Computed values

Formula & System & Theory & Remark & Result \\
\hline
a-LaAlO$_3$ & reaction La-O + CH3OH → La-OCH3 + H-O of one molecule with one La-O bond, at one 2.33 Å bond picked as typical, with the attacked La bonded to 7 O, and the leaving O to 1 Al and 2 La at angles of 98° and 131° to the bond & PBE0-D3(BJ) on r2SCAN+rVV10 geometries & the same calculation in r2SCAN+rVV10 missed its lab check on reaction energies; a learned potential made the glass; other bonds change too; the search is unsure in glasses with a metal; the attacked bond doesn't fully break; includes a lasting rearrangement of the glass & energy of reaction from the separated gas molecule and glass, negative when energetically favored 1.04 eV \\
an O vacancy with added 2 H near the interface of amorphous HfO2 on monolayer WS2 & 1.1 Å into the amorphous HfO2 from interface 1 & r2SCAN+rVV10 & one site in one model; not checked against measurements & total binding energy with respect to 2 isolated H atoms (positive = stable), with the charge state held at +1 4.47 eV \\
gas-phase dissociation CoCp(NCMe)⁻ → Co(NCMe) + Cp⁻ & NCMe: acetonitrile & ωB97M-V//ωB97X-D3(BJ) & not checked against measurements; the ion may have a lower form; a ground state's spin is unsure; spin-contaminated & dissociation energy D_0 2.80 eV \\
gas-phase dissociative ionization e⁻ + MoO2H(iPr-amd) → MoO2H⁺ (rearranged) + iPr-amd + 2 e⁻ & iPr-amd: N,N'-diisopropylacetamidinato & B2GP-PLYP-D3(BJ)//ωB97X-D3(BJ) & not checked against measurements & 0 K thermochemical threshold energy 13.18 eV \\